[HSE06 hybrid DFT] trigonal zinc niobium fluoride (ZnNbF₆) in #149, (11-20)-oriented surface, film thickness 10.0 Å: calculated band gap Eg = 0.00 eV
[PBEsol+DMFT] tetragonal intermetallic Co₅Ga₄Al in #123: calculated band gap Eg = 0.00 eV
[HSE06 hybrid DFT] monoclinic rubidium iridium oxide (Rb₄IrO₄) in #12, (010)-oriented surface, film thickness 9.7 Å (remark: doubtful: two programs disagree under PBEsol): calculated band gap Eg = 1.52 eV
[HSE06 hybrid DFT] monoclinic intermetallic Co₄Ni₅Cu in #8: calculated band gap Eg = 0.00 eV
[DFT (PBEsol)] rhombohedral intermetallic Pd₂Ni₂Zn₃ (10-11) in #166, film thickness 3.5 Å: calculated band gap Eg = 0.00 eV
[vdW-DF-cx] orthorhombic intermetallic Au₂In (100) in #36, film thickness 4.4 Å: calculated band gap Eg = 0.00 eV
[HSE06 hybrid DFT] Au3Cu2 in I4/mmm, (110) surface, 6.0 Å film: calculated band gap Eg = 0.00 eV
[HISS] intermetallic Ta₃Mo, (001) slab, ~11 Å thick ({332} of the parent cubic lattice), outermost Ta replaced by W: calculated band gap Eg = 0.00 eV
[DFT-LDA] tetragonal intermetallic CaSc₄Pd₅ (110) in #123, film thickness 9.4 Å: calculated band gap Eg = 0.00 eV
[HSE06 hybrid DFT] Ta8Mo in I4/mmm: calculated band gap Eg = 0.00 eV
[HSE06 hybrid DFT] trigonal cesium rhodium fluoride (Cs₂RhF₆) in #164: calculated band gap Eg = 2.31 eV
[r²SCANh] monoclinic PtS₂Se₄SnZr in #8: calculated band gap Eg = 1.43 eV